Calculated properties

compound  symmetry  system  method  remark  result
Zr4Hf2B3C  C2, no. 5  -  WC  -  density of states within about 0.2 eV of the Fermi level 0.617 states/eV per atom
SnCu3  Pm-3m, no. 221  -  rev-vdW-DF2  -  density of states within about 0.2 eV of the Fermi level 0.298 states/eV per atom; mean Fermi velocity 10.74 10⁵ m/s
MgNiSc  P-62m, no. 189  -  HSE12s  -  density of states within about 0.2 eV of the Fermi level 0.652 states/eV per atom
MoPdGe  P-62m  -  hybrid DFT (HSE06)  -  density of states within about 0.2 eV of the Fermi level 0.503 states/eV per atom
WCuAl  Imma  -  hybrid DFT (HSE06)  -  density of states within about 0.2 eV of the Fermi level 0.225 states/eV per atom
Pt2RhTa3  P4/mmm, no. 123  -  WC  -  density of states within about 0.2 eV of the Fermi level 0.645 states/eV per atom
SnGe5Si2  Cmm2, no. 35  +4.5% (001) biaxial strain, out-of-plane dimension fixed  vdW-DF2  -  density of states within about 0.2 eV of the Fermi level 0.098 states/eV per atom; energy relative to the unstrained cell 31.07 meV/atom; mean in-plane stress, positive in tension 3.822 GPa
Cd2SeTe  Pmmn, no. 59  -  DFT-LDA  -  density of states within about 0.2 eV of the Fermi level 0.308 states/eV per atom
GaPtMo6  Pm-3, no. 200  -  DFT (r2SCAN)  doubtful  density of states within about 0.2 eV of the Fermi level 0.651 states/eV per atom
CrB-type ScSi  Cmcm  -2% uniaxial strain along [010]  DFT-LDA  -  density of states within about 0.2 eV of the Fermi level 0.506 states/eV per atom; mean Fermi velocity 4.351 10⁵ m/s; energy relative to the unstrained cell 5.754 meV/atom; uniaxial stress, positive in tension -5.490 GPa
Ru5V2W  Fmm2, no. 42  -  DFT (r2SCAN)  -  density of states within about 0.2 eV of the Fermi level 0.914 states/eV per atom
Zr2S3Te  P3m1  -  rev-vdW-DF2  -  density of states within about 0.2 eV of the Fermi level 0.255 states/eV per atom
1T-PdSe2  P-3m1  -  vdW-DF2  -  density of states within about 0.2 eV of the Fermi level 0.471 states/eV per atom; mean Fermi velocity 4.231 10⁵ m/s
MgLaNi2P2  P-3m1  -  DFT (r2SCAN)  -  density of states within about 0.2 eV of the Fermi level 0.478 states/eV per atom
1T-titanium disulfide  -  sheared by +3.6% between the [1-100] and [11-20] axes  vdW-DF-cx  -  density of states within about 0.2 eV of the Fermi level 0.196 states/eV per atom; mean Fermi velocity 3.225 10⁵ m/s; energy relative to the unstrained cell 4.337 meV/atom; shear stress 2.126 GPa
TaHf  Fd-3m, no. 227  at the lattice parameters of HfW  optB88-vdW  -  density of states within about 0.2 eV of the Fermi level 1.511 states/eV per atom; mean Fermi velocity 4.603 10⁵ m/s
Nb2TaTi  Pmmm, no. 47  at the lattice parameters of TiTaW2  r²SCAN+SOC  -  density of states within about 0.2 eV of the Fermi level 1.411 states/eV per atom; mean Fermi velocity 4.368 10⁵ m/s
Cu3AsSe3S  R3m, no. 160  external pressure of 2 GPa  HSE12s  -  density of states within about 0.2 eV of the Fermi level 0.106 states/eV per atom
InCdLi2  F-43m, no. 216  at the lattice parameters of Li2IrIn  DFT (r2SCAN)  -  density of states within about 0.2 eV of the Fermi level 0.206 states/eV per atom; mean Fermi velocity 12.51 10⁵ m/s; Drude plasma energy (mean over directions) 7.517 eV; resistivity times mean free path, ρλ (mean over directions) 11.16 10⁻¹⁶ Ω m²
PbSi3CGe3  R3m, no. 160  -  MS-PBEl  -  density of states within about 0.2 eV of the Fermi level 0.038 states/eV per atom
Ga3ZnCa  I-4m2, no. 119  -  hybrid DFT (HSE06)  -  density of states within about 0.2 eV of the Fermi level 0.169 states/eV per atom; shear modulus (Hill average) 42.20 GPa; Young's modulus (Hill average) 102.3 GPa; elastic constant C11 110.1 GPa; elastic constant C12 26.56 GPa; elastic constant C13 31.15 GPa
VTaCSe2  P3m1, no. 156  at the lattice parameters of TaNbCSe2  r²SCAN+rVV10  -  density of states within about 0.2 eV of the Fermi level 0.278 states/eV per atom
Pt8VNb  Cmmm, no. 65  at the lattice parameters of NbVAu8  hybrid DFT (HSE06)  -  density of states within about 0.2 eV of the Fermi level 0.758 states/eV per atom
VSi  P213  -  MS1  -  density of states within about 0.2 eV of the Fermi level 0.443 states/eV per atom
Cr2Ta2C3  C2/m  +3% biaxial strain in the (010) plane, other dimensions held  DFT (PBEsol)  -  density of states within about 0.2 eV of the Fermi level 0.502 states/eV per atom; energy relative to the unstrained cell 36.43 meV/atom; mean in-plane stress, positive in tension 16.88 GPa
GaPt2Hf  P6_3/mmc, no. 194  +1.5% (11-20) biaxial strain, out-of-plane dimension fixed  DFT-LDA  -  density of states within about 0.2 eV of the Fermi level 0.447 states/eV per atom
GaLaAlCa  F-43m, no. 216  at the lattice parameters of CaMgLaGa  vdW-DF-C09  -  density of states within about 0.2 eV of the Fermi level 0.780 states/eV per atom; mean Fermi velocity 4.529 10⁵ m/s
RuY2Ca  P4/mmm, no. 123  -  rMS-RPBEl  -  density of states within about 0.2 eV of the Fermi level 0.679 states/eV per atom
V4WRu  Cmmm  -  hybrid DFT (HSE06)  -  density of states within about 0.2 eV of the Fermi level 0.383 states/eV per atom; shear modulus (Hill average) 115.9 GPa; Young's modulus (Hill average) 302.4 GPa; Poisson's ratio (Hill average) 0.305; longitudinal speed of sound in a polycrystal 6.395 km/s; transverse speed of sound in a polycrystal 3.388 km/s
VAu  P4/nmm  -  r²SCAN+SOC  -  density of states within about 0.2 eV of the Fermi level 0.613 states/eV per atom; largest spin moment on one atom 0.816 μB; largest orbital moment on one atom, in size 0.003 μB
Ge5Si2C  Cmm2  at 4 GPa  DFT (r2SCAN)  -  density of states within about 0.2 eV of the Fermi level 0.046 states/eV per atom
Zr4N  Pm-3m  -  hybrid DFT (HSE06)  -  density of states within about 0.2 eV of the Fermi level 0.705 states/eV per atom